{"compound": "MnPdTe", "space_group": "Pnma", "method": "r2SCAN", "shear elastic modulus [GPa]": 28, "elastic modulus [GPa]": 74}
{"compound": "V₂Cu₂O₇", "space_group": "Pnma", "method": "r2SCAN+U", "bulk modulus K [GPa]": 55, "experiment": "V2Cu2O7 (phase not stated): bulk modulus = 64 GPa"}